Calculated properties

r2SCAN+U run on Ti3O5 (C2/m), (20-1) surface, ending in O over Ti2O2 finished: γ_surf = 1.1 J/m2